Simulation summary

Crystal, Functional, Remark, Result
SrBi2Ta2O9(100) (Cmc2_1)/Bi2GeO5(100) (Cmc2_1) stack, r2SCAN+rVV10, -, work per unit area to separate the interface into two free surfaces 2.48 J m⁻²; shortest distance across the interface 2.31 Å; interface dipole 0.27 eV
"crystalline TaTiN2 electrode on a-HfSiO4, interfacial oxygen 2 nm⁻²", r2SCAN with HSE06 band edges, a learned potential made the glass; doubtful, p-SBH 4.208 eV
Cu2O(110) (Pn-3m)/LiAlGe(110) (F-43m) stack, r2SCAN+rVV10, -, work per unit area to separate the interface into two free surfaces 1.86 J m⁻²; shortest distance across the interface 1.82 Å; interface dipole 0.09 eV
VCoSi/4H-SiC(0001) Schottky contact, r2SCAN with HSE06 band edges, this method failed its lab check, n-SBH 1.16 eV; p-SBH 1.98 eV